Calculated properties

DFT-r2SCAN predicts that CoSi2U (space group Cmcm) (spin-unpolarized) has a calculated band gap of 0.00 eV.